Simulation summary

Crystal & Symmetry & System & Theory & Heat of formation [eV atom⁻¹] & experimental value \\
\hline
defect stannite ZnGa2Se4 & I-42m & - & HSE06 hybrid DFT & -0.77 & - \\
monoclinic Ti$_2$AlAgO$_6$ & C2/m, monoclinic & - & r2SCAN meta-GGA & -2.84 & - \\
tetragonal ZrMgTe$_3$ & I4$_1$/amd, tetragonal & - & r2SCAN+rVV10 & -0.97 & - \\
triclinic CuLiNaOF$_2$ & P1, triclinic & - & r2SCAN meta-GGA & -2.15 & - \\
monoclinic CrGa$_2$O$_5$ & P2/m, monoclinic & - & r2SCAN+U & -2.11 & - \\
monoclinic SnAlO$_2$ & P2$_1$/c, monoclinic & - & r2SCAN+rVV10 & -2.40 & - \\
ScTiPt2 & Pmmn & - & r2SCAN meta-GGA & -1.16 & - \\
monoclinic Fe$_2$HfLa & P2$_1$/m, monoclinic & - & r2SCAN meta-GGA & -0.10 & - \\
monoclinic SnBi$_2$S$_5$ & C2/m, monoclinic & - & r2SCAN+rVV10 & -0.42 & - \\
BaIn2Bi2 & R-3m & - & r2SCAN+rVV10 & -0.53 & - \\
monoclinic Ti$_{15}$YO$_{24}$ & Cm, monoclinic & - & r2SCAN+U & -3.16 & - \\
orthorhombic La$_2$Te$_3$ & Pnma, orthorhombic & non-spin-polarized & r2SCAN+rVV10 & -1.89 & La2Te3 (I-43d): formation enthalpy -187.5 kcal/mol (298 K) \\
triclinic CuAl2SbO6 & P-1 & - & r2SCAN+rVV10 & -2.28 & - \\
orthorhombic V$_2$ZrO$_6$ & Pbcn, orthorhombic & - & r2SCAN+U & -2.91 & - \\
monoclinic ZrIn$_2$BaSe$_6$ & P2$_1$/m, monoclinic & - & r2SCAN meta-GGA & -1.25 & - \\
cubic AlNiCoTa & F$\bar{4}$3m, cubic & - & r2SCAN meta-GGA & -0.44 & - \\
monoclinic Pt$_2$P & P2$_1$, monoclinic & non-spin-polarized & r2SCAN meta-GGA & -0.40 & - \\
La5Ni2As & C2/m & no spin & r2SCAN meta-GGA & -0.59 & - \\
ScAlTiO5 & P-1 & - & r2SCAN meta-GGA & -3.44 & - \\
tetragonal CoHfLaSi & P4/nmm, tetragonal & - & r2SCAN meta-GGA & -0.31 & - \\
trigonal MgB$_4$N$_4$ & P$\bar{3}$m1, trigonal & - & r2SCAN meta-GGA & -0.90 & - \\
Ir3Pt2P2 & P4/nmm & - & r2SCAN+rVV10 & -0.38 & - \\
triclinic Ba$_6$Si & P$\bar{1}$, triclinic & - & r2SCAN meta-GGA & -0.19 & - \\
triclinic ReFeF$_7$ & P$\bar{1}$, triclinic & - & r2SCAN+U+rVV10 & -2.42 & - \\